First-principles data

Within HSE06 hybrid DFT, N on O's site in amorphous InGaZnO4 (at an O site originally bonded to Ga at 1.81 Å, Zn at 2.00 Å, In at 2.10 Å) (remark: a learned potential made the glass; not checked against measurements, and a related check on crystals missed; the RPA puts such levels lower in energy; one site in one model) is found to have a (1−/1+) thermodynamic transition level below the conduction band edge of 0.71 eV.